DFT results

crystal  symmetry  method  result
Li2Fe2(PO4)(P2O7)  P1  r²SCAN+U  volume 11 Å3/atom
rhombohedral Na₂TiPoO₆  R3̄  r²SCAN  theoretical density 5.62 g/cc; crystal binding energy relative to isolated atoms 4.48 eV/atom
orthorhombic barium lead bismuth antimonide (BaPbBiSb)  Pmmm  optB86b-vdW  formation enthalpy -0.5 eV/atom
orthorhombic europium magnesium niobium nitride (EuMg₂NbN₄)  Fmm2  r²SCAN  theoretical density 5.42 g/cc; decomposition energy (negative if stable) 101 meV atom⁻¹; crystal binding energy relative to isolated atoms 5.00 eV/atom